(0001)-oriented α-Al2O3 with a hydroxylated surface (15.3 bridging OH sites/nm²), band of the symmetric N-C stretch of CH3 bonded to N (mixed with the bend of OH bonded to two Al; rock of CH3 bonded to N; one mode per cell) at the reacting site before the step O-H* + O-SiMe2(NMe2)* → (O)2SiMe2* + HNMe2 (earlier: SiMe2(NMe2)2 binds at O-H and loses NMe2 as HNMe2), in-plane cell area of 1.4 nm² by r2SCAN+rVV10 → d_avg of the bonds involved in the stretching mode 1.456 Å, Cartesian spring constant between the bonded atoms along the internuclear axis 20.2 eV/Å², proportion of the band due to the named motion 41 %
hydroxylated h-La2O3(0001) slab carrying 10.0 OH groups per nm², band of the symmetric Hf-O stretch of O bonded to Hf and three La (mixed with the La-O stretch of O bonded to Hf and three La; one mode per cell) at the reacting site after the step O-H* + O-HfCl3* → (O)2HfCl2* + HCl (earlier: HfCl4 binds at O-H and loses Cl as HCl), in-plane cell area of 1.2 nm² by PBEsol (remark: one of several forms of this termination; the product may have lower forms) → d_avg of the bonds involved in the stretching mode 2.008 Å
Si(100)-(2×1), with one H on each dimer atom, band of the Si-H stretch of SiH bonded to three Si (the highest in wavenumber of 3 such; one mode per cell) at the reacting site after the step Si-H* + Ir(acac)3 → Si-Ir(acac)2* + Hacac, 1.2 nm² cell by r2SCAN+rVV10 (remark: the product may have lower forms) → d_avg of the bonds involved in the stretching mode 1.480 Å, Cartesian spring constant between the bonded atoms along the internuclear axis 16.9 eV/Å²
uncovered (0001) face of ruthenium, band of the C-H stretch of CH bonded to two C and Ru (4 modes per cell) at the reacting site before the step C5H5* → C5H4* + H* (earlier: Cp is adsorbed alone), in-plane cell area of 1.0 nm² by PBEsol → d_avg of the bonds involved in the stretching mode 1.095 Å
amorphous HfO2 slab bearing 6.7 OH per square nanometer of surface, band of the symmetric Hf-O stretch of OH bonded to two Hf (mixed with the Hf-O stretch of OH bonded to Hf; one mode per cell), in-plane cell area of 1.2 nm² by PBEsol (remark: one small patch, and a learned potential made the glass) → d_avg of the bonds involved in the stretching mode 2.111 Å
Q³ α-cristobalite SiO2(101) surface (4.9 SiOH nm⁻²), band of the O-H stretch of hydrogen-bonded OH bonded to Si (one mode per cell) at the reacting site before the step Zn-O-H* + Hf(NMe2)4 → Zn-O-Hf(NMe2)3* + HNMe2 (earlier: ZnMe2 binds at O-H and loses Me as CH4, then H2O replaces the grafted group's Me with OH, releasing CH4), in-plane cell area of 1.6 nm² by rev-vdW-DF2 → d_avg of the bonds involved in the stretching mode 1.013 Å
(10-10) surface of β-Si3N4 bearing 4.5 NH2 and 4.5 NH per square nanometer, band of the N-H stretch of hydrogen-bonded NH2 bonded to Hf and Si (one mode per cell) at the reacting site after the step N-H* + HfCl4 → N-HfCl3* + HCl, in-plane cell area of 1.3 nm² by r2SCAN+rVV10 (remark: the product may have lower forms) → d_avg of the bonds involved in the stretching mode 1.041 Å, Cartesian spring constant between the bonded atoms along the internuclear axis 30.3 eV/Å², H···N H-bond distance 1.82 Å
hydroxylated MgO(111), with 13.1 bridging OH per nm², band of the antisymmetric C-H stretch of CH3 bonded to N (3 modes per cell) at the reacting site after the step O-H* + Hf(NMe2)4 → O-Hf(NMe2)3* + HNMe2, in-plane cell area of 0.9 nm² by rev-vdW-DF2 (remark: the product may have lower forms) → d_avg of the bonds involved in the stretching mode 1.103 Å
AlN(10-10), with one OH on each top Al and one H on each top N, band of the N-H stretch of weakly hydrogen-bonded NH bonded to three Al (one mode per cell) at the reacting site before the step O-H* + HfCl4 → O-HfCl3* + HCl, 0.9 nm² cell by r2SCAN+rVV10 → d_avg of the bonds involved in the stretching mode 1.028 Å, Cartesian spring constant between the bonded atoms along the internuclear axis 36.9 eV/Å², H···O H-bond distance 2.23 Å
amorphous InGaZnO4 slab bearing 6.9 OH per square nanometer of surface, band of the antisymmetric C-H stretch of CH3 bonded to Si (4 modes per cell) at the reacting site before the step O-H* + O-SiMe2(NMe2)* → (O)2SiMe2* + HNMe2 (earlier: SiMe2(NMe2)2 binds at O-H and loses NMe2 as HNMe2), in-plane cell area of 1.2 nm² by rev-vdW-DF2 (remark: one small patch, and a learned potential made the glass) → d_avg of the bonds involved in the stretching mode 1.103 Å
(2×1)-reconstructed Si0.5Ge0.5(100) surface with each dimer atom capped by a single H, band of the Ge-H stretch of GeH bonded to three Si (one mode per cell) at the reacting site before the step Si-H* + Hf(NEtMe)4 → Si-Hf(NEtMe)3* + HNEtMe, in-plane cell area of 1.2 nm² by PBEsol (remark: one random arrangement of the alloy) → d_avg of the bonds involved in the stretching mode 1.547 Å
uncovered (110) face of molybdenum, band of the C-O stretch of O bonded to C and two Mo (the higher in wavenumber of 2 such; one mode per cell) at the reacting site after the step CoCp(CO)2 → Co(C5H5)(CO)* + CO*, in-plane cell area of 1.1 nm² by rev-vdW-DF2 (remark: the product may have lower forms) → d_avg of the bonds involved in the stretching mode 1.280 Å
(110) face of zinc-blende ZnS covered with one H2S per outermost zinc atom, with one in three molecules dissociated into SH and H, band of the Hf-Cl stretch of Cl bonded to Hf (mixed with the Zn-S stretch of SH bonded to Hf and Zn; one mode per cell) at the reacting site after the step S-H* + HfCl4 → S-HfCl3* + HCl, in-plane cell area of 1.2 nm² by r2SCAN+rVV10 (remark: the product may have lower forms) → d_avg of the bonds involved in the stretching mode 2.384 Å, Cartesian spring constant between the bonded atoms along the internuclear axis 9.3 eV/Å², proportion of the band due to the named motion 62 %
bare Ge(100), with buckled dimers (p(2×2)), band of the symmetric N-C stretch of CH3 bonded to N (the lower in wavenumber of 2 such; one mode per cell) at the reacting site after the step Hf(NMe2)4 → Hf(NMe2)3* + NMe2*, 1.3 nm² cell by r2SCAN+rVV10 (remark: the product may have lower forms) → d_avg of the bonds involved in the stretching mode 1.474 Å, Cartesian spring constant between the bonded atoms along the internuclear axis 17.6 eV/Å²
TiN(100) (bare), band of the antisymmetric C-H stretch of CH3 bonded to Si (4 modes per cell) at the reacting site after the step SiMe3Cl → SiMe3* + Cl*, in-plane cell area of 1.2 nm² by PBEsol (remark: the product may have lower forms) → d_avg of the bonds involved in the stretching mode 1.105 Å